Simulation summary

| crystal | space group | system | functional | remark | ΔE_sub [eV] |
|---|---|---|---|---|---|
| L21 TiNi2Sn | - | tantalum atom occupying a titanium lattice site, 1 in 8 | HSE06 | - | 0.79 |
| 4Ha-NbSe2 | - | tellurium atom occupying a selenium lattice site (site 3 of 4), 1 in 24 | SevenNet-0 (machine-learned potential) | doubtful: it includes the strain energy of another functional's geometry | 0.31 |
| Mg5Rh6P | C2/m | Ni substituting for Rh (13-fold site), 1 in 12 | optB86b-vdW | doubtful: it includes the strain energy of another functional's geometry | 0.46 |
| monoclinic Cd3ZnSe2Te2 | Pm, monoclinic | iodine atom occupying a selenium lattice site (next to 3 Cd and 1 Zn), 1 in 8 | PBEsol | - | 1.00 |
| trigonal Sc2Se | P-3m1, trigonal | tellurium atom occupying a selenium lattice site, 1 in 9 | PBEsol | - | 1.51 |
| Ba3Au4 | R-3 | Pt substituting for Au (site 1 of 3), 1 in 16 | PET-MAD-S 1.6 (machine-learned potential) | - | -0.24 |
| orthorhombic InAl2BP4 | Amm2, orthorhombic | zinc atom occupying a boron lattice site, 1 in 4 | r2SCAN+D3(BJ)-ATM | - | -1.45 |
| Pd25Ge9 | P-3 | Pt substituting for Pd (next to 3 Ge and 9 Pd), 1 in 25 | r2SCAN+D3(BJ) | - | 0.17 |